Calculated properties

r2SCAN+SOC run on KSeBr3 [P21/m] finished: r²SCAN bandgap including SOC = 2.00 eV
r2SCAN+SOC run on Cs₂Al₂O₃F₂ [C2/m, No. 12] finished: r²SCAN bandgap including SOC = 5.05 eV
r2SCAN+SOC run on Li₄HfTiO₆ [C2, No. 5] finished: r²SCAN bandgap including SOC = 3.84 eV
r2SCAN+SOC run on C₁₅H₁₂S₈ [P2₁/c, No. 14] finished: r²SCAN bandgap including SOC = 1.81 eV
r2SCAN+SOC run on Y(SeO3)F [P-1] finished: r²SCAN bandgap including SOC = 4.66 eV
r2SCAN+SOC run on SrB₂TeO₆ [R3̄, No. 148] finished: r²SCAN bandgap including SOC = 3.18 eV
r2SCAN+SOC run on BaYAlS4 [P21/m] finished: r²SCAN bandgap including SOC = 2.21 eV
r2SCAN+SOC run on H5IO6 [P21/c] finished: r²SCAN bandgap including SOC = 3.40 eV
r2SCAN+SOC run on RbKAuAs [Ama2, No. 40] finished: r²SCAN bandgap including SOC = 1.18 eV
r2SCAN+SOC run on Ba₂LaAuO₆ [Fm3̄m, No. 225] finished: r²SCAN bandgap including SOC = 2.25 eV
r2SCAN+SOC run on Ra2ThS4 [Pbam] finished: r²SCAN bandgap including SOC = 2.90 eV
r2SCAN+SOC run on Ag2Hg2US6 [C2/m] finished: r²SCAN bandgap including SOC = 0.00 eV
r2SCAN+SOC run on KAcHfO₄ [I4mm, No. 107] finished: r²SCAN bandgap including SOC = 4.19 eV
r2SCAN+SOC run on Li₂YInBr₆ [R3, No. 146] finished: r²SCAN bandgap including SOC = 3.32 eV
r2SCAN+SOC run on CsTcF₈ [P4/nmm, No. 129] finished: r²SCAN bandgap including SOC = 1.24 eV
r2SCAN+SOC run on KGa(SeO₃)₂ [Pnma, No. 62] finished: r²SCAN bandgap including SOC = 4.14 eV